With optB88-vdW//rev-vdW-DF2, we obtain for the dissociation of adsorbed (CH3)2NNH2 into adsorbed CH3N(CH2)NH2 and H on NH-precovered Rh(111) (7.9 NH per nm²) (supercell area of 1.01 nm²) (remark: the same calculation in rev-vdW-DF2 missed its lab check on clean surfaces' barriers; the barrier may be too high, as the path starts above the reactants' lowest state) an activation energy (E_a) relative to the adsorbed reactant state of 1.44 eV and a transition-state energy relative to the gas-phase reactant of 0.69 eV.